Simulation summary

ZrTi3C2 (zirconium titanium carbide) (No. 164) | r2SCAN | wavelength (dip in reflectance) 550 nm | reflectance (dip in reflectance) 37 %
Mg8RhAu2 intermetallic (No. 12) | r2SCAN | wavelength (dip in reflectance) 610 nm | reflectance (dip in reflectance) 63 %